Calculated properties

Task: estimate the r2SCAN+D3(BJ) result for iodine(III) chloride (ICl3) (P-1, no. 2) (under 4 GPa).
Answer: lowest optical phonon at the zone centre (negative if imaginary) 63.59 cm⁻¹